When BeGa2S4 (I-4) is calculated with r2SCAN+rVV10, the electrons' distance to the next band at their edge is 0.08 eV, the holes' least distance to the next band, among the states near their edge is 0.00 eV, the hole mass in the lightest direction is 0.73 mₑ, the hole mass in the heaviest direction is 1.02 mₑ, the distance from the holes' edge to the other spin's is 0.00 eV and the holes' distance to the next band at their edge is 0.00 eV.
We ran r2SCAN+U on MnCrNbO6 (P42nm) and found that its largest atomic moment is 2.63 μB, its magnetisation is 0.00 T and its lead of parallel spins over the best other order is -4 meV per magnetic atom.
When La3B15H2 (I4/mmm) is calculated with r2SCAN, the least plasma energy over polarisations is 1.41 eV, the ratio of the second-greatest to the greatest of the three principal plasma energies is 1, the share of sunlight that a flat surface absorbs is 48 %, the transmittance of daylight through a film 10 nm thick is 65 %, the plasmonic quality −ε1/ε2 at 633 nm is 0.00 and the reflectance at 633 nm is 14 %.
When CaC6 (P63/mmc) is calculated with r2SCAN, the volume is 10.3 Å³/atom.
In experiments on TiO2 (I41/amd), the size of the birefringence is 0.073 (anatase, at 589 nm, uniaxial negative) and the refractive index is 2.52 (anatase, mean index). When anatase TiO2 (I41/amd) is calculated with HSE06, of the electrons alone, at long wavelengths, the birefringence is 0.060 and the refractive index is 2.300.
When ordered Sr2AlTa0.25Nb0.75O6 (Pm-3m) is calculated with HSE06, the magnetic moment is 0.00 μB/atom.
We ran r2SCAN0 on Rb3Ba2W2O8(AsO4) (P-1) and found that its calculated band gap is 6.50 eV.
When Er3Ni2Sb3O14 (C2) is calculated with r2SCAN+U (remark: 4f moments left out), the magnetic moment is 0.00 μB/atom.
When Cu3VO4 (I-42m) is calculated with r2SCAN, the density is 5.53 g/cm³, the energy above competing phases is 53 meV/atom and the cohesive energy is 4.81 eV/atom.
When Mn5FeBi6 (R-3) is calculated with r2SCAN, the magnetic moment is 1.88 μB/atom.
We ran HSE06+D3 on potassium hyperoxide (KO2) (Cmce) (remark: the magnetic order is undecided) and found that its magnetic moment is 0.00 μB/atom.
We ran the Bethe-Salpeter equation (on r2SCAN's bands) on NaGeTaO5 (C2/c) and found that its binding energy of the lowest singlet exciton by the Bethe-Salpeter equation is 0.851 eV, its height of the first bright exciton above the lowest singlet is 214 meV, its separation of the lowest singlet from the first that isn't dark is 214 meV, its total oscillator strength of the first bright exciton is 1.26 per nm³, its best-polarised oscillator strength of the first bright exciton is 3.8 per nm³ and its height of the lowest singlet exciton above the lowest triplet is 213.2 meV.
When ordered In1.5Ga0.5O3 (R-3) is calculated with a thermal average over PBEsol's bands (fitted to HSE06's), the electrons' conductivity mass on HSE06's bands is 0.237 mₑ.
We ran Boltzmann equation in r2SCAN on ZrRhAs (F-43m) (temperature: 300) and found that its mean lattice thermal conductivity in r2SCAN at 300 K is 23.2 W/(m K), its lattice thermal conductivity in its worst direction at 300 K by the Boltzmann equation in r2SCAN is 23.16 W/(m K), its ratio of the best direction's lattice thermal conductivity to the worst's at 300 K by the Boltzmann equation in r2SCAN is 1.00, its mean width of the phonons, as a share of their frequency, at 300 K by the Boltzmann equation in r2SCAN is 0.31 % and its share of the lattice thermal conductivity that is tunnelling between modes at 300 K by the Boltzmann equation in r2SCAN is 0.37 %.
We ran Boltzmann equation in the hybrid HSE06 on LaCuO2 (P63/mmc) (temperature: 300) and found that its mean lattice thermal conductivity in HSE06 at 300 K is 15.5 W/(m K), its lattice thermal conductivity in its worst direction at 300 K by the Boltzmann equation in HSE06 is 13.55 W/(m K), its ratio of the best direction's lattice thermal conductivity to the worst's at 300 K by the Boltzmann equation in HSE06 is 1.44, its mean width of the phonons, as a share of their frequency, at 300 K by the Boltzmann equation in HSE06 is 2.57 % and its share of the lattice thermal conductivity that is tunnelling between modes at 300 K by the Boltzmann equation in HSE06 is 0.92 %.
Experimentally, RuSi (cubic, T^4, P213) has a density of 8.3 g/cm³. When ruthenium monosilicide (RuSi) (P-6m2) is calculated with r2SCAN, the density is 7.61 g/cm³, the energy above competing phases is 142 meV/atom, the cohesive energy is 6.00 eV/atom and the states at Fermi level is 0.47 per eV per atom.